Calculated properties

1. aqueous cleavage of the Si-O bond of Si(CH3)(OH)2-OSiH3 (a cluster model of a low-k organosilicate) by water (helped by F⁻), 3 further explicit waters, etchant at 1 mol/L, associative path: ωB97M-V/SMD//B3LYP-D4 (remark: this method missed its lab check) G_rel of the reactant complex (RC) at 25 °C, with the infinitely separated reactants set to zero 12.8 kJ/mol, G_rel of the 1st TS (forming Si–O bond, 25 °C, zero at separated reactants) 72.4 kJ/mol, Gibbs free energy of the intermediate (adduct) relative to the separated reactants at 25 °C 71.2 kJ/mol, Gibbs free energy of TS2 (Si–O bond cleavage with H transfer) relative to the separated reactants at 25 °C 101.7 kJ/mol, ΔG of the product complex vs. separated reactants (25 °C) 21.2 kJ/mol
2. clean Si(001)-(2×1) surface, band of the Ge-H stretch of GeH bonded to Ge and two Si (one mode per cell) at the reacting site after the step PH3(g) → PH2* + H* (at the two atoms of one dimer (bare Ge and bare Ge)), 2.4 nm² cell: rev-vdW-DF2 (remark: not checked against measurements; the product may have lower forms) absolute IR intensity A per cell (E-field perpendicular to the surface) 18 km/mol
3. alpha-aluminium oxide, Zn hopping between interstitial positions, path: the lowest for long-range travel, charge +2: GGA-PBEsol (remark: a rival form or path lies close; not checked against measurements) lowest eigenvalue of the saddle-point elastic dipole tensor relative to the orientation-averaged ground state (positive for lattice expansion) 0.5 eV, middle principal value of the elastic dipole difference between the transition state and the orientational average of the ground state, positive for expansion 8.5 eV, largest principal value of the saddle-point elastic dipole tensor relative to the orientationally averaged ground-state dipole tensor (positive for lattice expansion) 30.6 eV
4. V_O in a-In-Ga-Zn-O (In:Ga:Zn = 2:1:1), 32 sampled sites that can trap electrons, Fermi level at the conduction band minimum: HSE (remark: a learned potential made the glass; not checked against measurements) fraction of sites for which q = +2 is the stable charge state 78 %, fraction of sites for which q = 0 is the stable charge state 22 %
5. amorphous 1:1:4 indium-gallium-zinc oxide, O atom (neighbours Ga at 1.83 Å (which has 4 O), Ga at 1.94 Å (5 O), Zn at 1.96 Å (4 O)), defect-free, quenched sample 2, 1 eV broadening, energy scale calibrated to ZnO's measured peak: LAK with a full core hole on r2SCAN geometries (remark: such values missed their lab check; a learned potential made the glass) oxygen K-edge XAS onset (0.25 Mb cross-section threshold) 532.43 eV, absorption-weighted mean photon energy ⟨E⟩ at the O K edge from 528 to 548 eV 538.89 eV, location of the 1st of 2 maxima in the O K-edge absorption cross-section 534.4 eV, O K-edge absorption peak energy (2nd of 2 peaks) 537.6 eV
6. a-SiCN:H (39 at.% H, Si36N22C28H54), one Cl2 molecule, at one cell's lowest site, centred 2.22 Å from the nearest atom of the undisturbed glass, closest contact Cl to H 2.43 Å: r2SCAN+rVV10 (remark: not checked against measurements; the glass is a bond-switching model; for the intact gas, which may also react with the glass) E_sol (vs. free gas, < 0 if bound) 0.21 eV, ΔZPE of dissolution 0.03 eV
7. surface reaction MoO2F2_ads → MoO2F_ads + F_ads on single-crystal Mo(321): rev-vdW-DF2 (remark: this method puts whole depositions too far uphill) surface reaction energy ΔE, each adsorbate in its own cell -0.66 eV
8. gas-phase dissociation SnMe(vinyl)⁺ → SnMe + C2H3⁺: ωB97M-V//ωB97X-D3(BJ) (remark: not checked against measurements) energy of dissociation at 0 K 3.54 eV
9. HfZrO4 (Pc), Fe on Hf's site, polar orthorhombic phase, Hf and Zr in alternate (001) planes, charge 0, spin 3, about C1 symmetry, nucleus: Zr with 7 O at 2.02 to 2.29 Å, 3.69 Å from the atom with the most spin: DD-PBE0 on HSE06 geometries (remark: not checked against measurements; a lower, rearranged state exists) CQ(⁹¹Zr) 21.8 MHz
10. hydroxylated m-HfO2(-111) with terminal and bridging OH coverages of 2.3 and 2.3 nm⁻², C atom (bonded to 3 H and N; one of 2 alike) of intact adsorbed HNMe2, coverage 0.76 per nm²: HSE06 ΔSCF on r2SCAN+rVV10 geometries (remark: its lab check passed, but had no case like this) C 1s binding energy (referenced to the vacuum level of the adsorbate-free surface, calibrated to one measured line) 290.66 eV
11. the reaction SiClI2* → SiClI* + I* on Si-terminated Mo3Si(110): r2SCAN+rVV10//rev-vdW-DF2 (remark: not checked against measurements) surface reaction energy ΔE, each adsorbate in its own cell 0.04 eV
12. beta-Si3N4 (P63/m), As on N's site next to a vacancy of N, in the lowest form on its migration path: HSE (remark: not checked against measurements) lowest eigenvalue of the elastic dipole tensor in charge state +1, with the Fermi level at the VBM (positive for lattice expansion) 1.0 eV, middle eigenvalue of the elastic dipole tensor, charge state +1, EF at the valence band maximum (positive for lattice expansion) 19.4 eV, largest eigenvalue of the defect force-dipole tensor at charge +1, with the Fermi level at the valence band edge (positive when the defect expands the lattice) 32.3 eV
13. gaseous MoCl3(NH2), name: amidotrichloromolybdenum: ωB97M-V//ωB97X-D3(BJ) energy of the relaxed cation relative to the cation at the neutral geometry -0.34 eV, negative-ion energy change on relaxing from the neutral's geometry -0.88 eV
14. solid Cu(C8H14NO)2 (C8H14NO has SMILES CC([O-])=CC(C)=NC(C)C), molecular crystal, space group C2/c, 2 formula units per primitive cell: rev-vdW-DF2 (remark: this method missed its lab check on differences between like compounds) zero-point energy contribution to the sublimation enthalpy -3.0 kJ/mol
15. gas-phase ligand exchange Al(CH3CH(CH3)O)(CH3)2 + SiH3N(CH3)2 → Al(N(CH3)2)(CH3)2 + SiH3OCH(CH3)2: collision-limit rate theory on PBE0-D3(BJ)//ωB97X-D3(BJ) (remark: not checked against measurements; no saddle was found, and the real rate may be far lower) upper-bound log₁₀[k∞(100 °C)/(cm³ molec⁻¹ s⁻¹)] -11.2, upper-bound log₁₀[k∞(200 °C)/(cm³ molec⁻¹ s⁻¹)] -10.9, upper-bound log₁₀[k∞(300 °C)/(cm³ molec⁻¹ s⁻¹)] -10.7, upper-bound log₁₀[k∞(400 °C)/(cm³ molec⁻¹ s⁻¹)] -10.6
16. clean c-TaN(100) with a distorted structure, surface N atom (bonded to 5 Ta, and to Si of the adsorbate; 0.6 Å below the adsorbate-free surface's top heavy atom) beside intact adsorbed SiH4, coverage 0.65 per nm²: r2SCAN on r2SCAN+rVV10 geometries (remark: the thin slab distorts; the surface is metastable, as it has a lower form; at best metastable, as a reacted form is lower) ground-state Bader charge of N -2.02 e, q_Bader(N) with the core hole (hole charge included) -1.61 e
17. rutile stannic oxide, K interstitial (K_i): r2SCAN with HSE06 band edges + a hydrogenic model with r2SCAN's band mass (remark: a lower state may be missing; the host's gap may be too narrow) ε(0/+1) − Ev 2.83 eV, Ec − ε(0/+1) 0.02 eV
18. slab model of the monoclinic ZrO2 (-111) surface (P21/c, free-standing, 5 cation layers), at -1.5% biaxial strain, bare: r2SCAN+rVV10 (remark: this method missed its lab check) percent change in the distance between cation planes 1 and 2 with respect to the bulk (counting inward from each surface and averaging the two) 0.5 %, percent change in the distance between cation planes 2 and 3 with respect to the bulk (counting inward from each surface and averaging the two) 0.2 %
19. amorphous InGaZnO4 cooled from the melt at 3 K/ps, O atom (of a hydroxyl; neighbours In at 2.11 Å (which has 6 O), In at 2.14 Å (6 O); H at 0.980 Å; 0.98 Å from the defect) at interstitial H (charge +1; as a hydroxyl; nearest metals In at 2.6 Å, Zn at 2.6 Å, In at 2.6 Å, Ga at 2.7 Å and Zn at 2.9 Å): LAK on r2SCAN geometries (remark: such values missed their lab check; a learned potential made the glass; includes a lasting rearrangement of the glass; the sign means little, as η is near 1) ¹⁷O quadrupolar coupling constant C_Q 6.32 MHz, asymmetry ηQ of the quadrupole coupling tensor 0.90
20. Ge dangling bond back-bonded to three Ge atoms near the SiO2/Ge(001) interface, 1.1 Å into the Ge from interface 2, total charge 0, reaction: Ge• + H2 → Ge-H + H: r2SCAN+rVV10 (remark: one path at one site in one model; a doubtful saddle; no saddle lies above both ends; not checked against measurements) forward barrier height 1.51 eV
21. β-Ga2O3 (C2/m), Mg on Ga's site, on the Ga site with 6 O neighbours at a mean 2.00 Å, net spin 2 μB at charge +1 and 1 μB at charge 0, in a metastable form at charge 0: HSE generalized coordinate change ΔQ, charge states +1/0 2.62 amu^½ Å, max. atomic displacement, +1/0 0.20 Å
22. As dangling bond (backed by one Al, one Ga and one In) with added F near the interface of Al2O3 on As-terminated In0.5Ga0.5As(001), 1.1 Å into the In0.5Ga0.5As from interface 1, the upper As-terminated (001) face of In0.5Ga0.5As against Al2O3: TASK (remark: one site in one model; shallow levels aren't counted; a lower structure may be missing; the passivant doesn't stay bonded at the defect; the defect moves or rebonds away from this site) thermodynamically stable charge state for EF at the In0.5Ga0.5As valence band maximum 0.00 e, equilibrium charge state with EF at the conduction band edge of In0.5Ga0.5As -1 e
23. an isolated pair of neutral Al and Cd atoms, lowest electronic state found, relative to the separate atoms: scalar-relativistic LDA (remark: not checked against measurements) energy relative to the separated atoms at R = 0.5 Å 1173.8 eV, energy relative to the separated atoms at R = 0.6 Å 672.1 eV, energy relative to the separated atoms at R = 0.7 Å 412.5 eV, energy relative to the separated atoms at R = 0.8 Å 264.2 eV, energy relative to the separated atoms at R = 0.9 Å 165.5 eV, energy relative to the separated atoms at R = 1 Å 103.1 eV
24. Ru (0001), bare, reaction C5HF6O2* + H2O → Hhfac + OH* at a full inhibitor layer of hexafluoroacetylacetone (enol) (bound by Hhfac → C5HO2F6* + ½ H2; 2.5 per nm²), 1.57 nm² cell: rev-vdW-DF2//r2SCAN+rVV10 (remark: r2SCAN+rVV10 missed its lab check on layers' densities and losses) apparent activation energy relative to the separated reactants 0.02 eV, reaction energy before product desorption, relative to the separated reactants 0.01 eV, reaction energy from the separated reactants to the separated products 0.96 eV, desorption energy of the gaseous by-product 0.95 eV